Simulation summary

compound  system  method  remark  ⁷⁵As NQCC [MHz]  Voronoi spin population of the atom [electrons]
GaAs  substitutional platinum on the gallium site, charge 0, spin 3/2, about Td symmetry, nucleus: As with 4 Ga at 2.45 to 2.46 Å, 10.12 Å from the atom with the most spin, mean of 12 alike  r2SCAN on HSE06 geometries  the ground state is unsure  1.16  0.009